Formula; Symmetry; Theory; Plasma frequency [eV]; Rms Fermi velocity [×10⁵ m/s]; Resistivity times mean free path [×10⁻¹⁶ Ω m²]; Spin polarisation of current [%]
Fe2RhGe; F-43m; r²SCAN; 5.40; 4.87; 10.6; 79